First-principles data

cubic Ca3AlN (space group Pm-3m, #221) by r2SCAN meta-GGA => volume 23.4 Å³/atom
tetragonal ordered TlSe0.5S0.5 (space group P4/mbm, #127) by r2SCAN+rVV10 => crystal density 7.95 g/cm3, energy relative to the most stable decomposition products 2 meV atom⁻¹, cohesive energy per atom 2.95 eV/atom
wurtzite GaAs (space group P63mc, #186), carriers: electrons, level: amset-hse06, length: 16, thickness: 5, oxide: 1, gates: 2, supply: 0.7, off: -8, mobility: 2130 by a transistor's simulation (drift-diffusion, with an input set by hand) (remark: with a chosen input) => n-channel ION 1494 μA/μm, sub-threshold swing S of the n-type device 67 mV per decade, DIBL (n-type device) 44 mV/V
rhombohedral LiFeTi2O6 (space group R3, #146) by a switching path (energies and Berry phases in r2SCAN+U) => intrinsic coercive field 21.1 MV/cm